With HSE06, we obtain for mercury incorporated on the gallium sublattice (HgGa) in α-GaN (charge 0, spin 1/2, about Cs symmetry) a total spin-up minus spin-down population of the Ga atoms of -0.01 electrons, a total spin-up minus spin-down population of the Hg atoms of 0.08 electrons and a total spin-up minus spin-down population of the N atoms of 0.94 electrons.
With r2SCAN on HSE06 geometries, we obtain for Li on Ga's site in β-Ga2O3 (space group C2/m) (charge 0, spin 1, on the Ga site with 4 O at a mean 1.84 Å, about C1 symmetry) a total spin-up minus spin-down population of the Ga atoms of -0.04 electrons, a total spin-up minus spin-down population of the Li atoms of -0.01 electrons and a total spin-up minus spin-down population of the O atoms of 2.05 electrons.